First-principles data

| formula | space group | system | method | in-plane ρ_0 × λ (⊥ c) [10⁻¹⁶ Ω m²] | ρλ along the c-axis [10⁻¹⁶ Ω m²] |
|---|---|---|---|---|---|
| TiWRuAg | P4mm | on the lattice of TiWRuCu | PBE | 11.72 | 32.58 |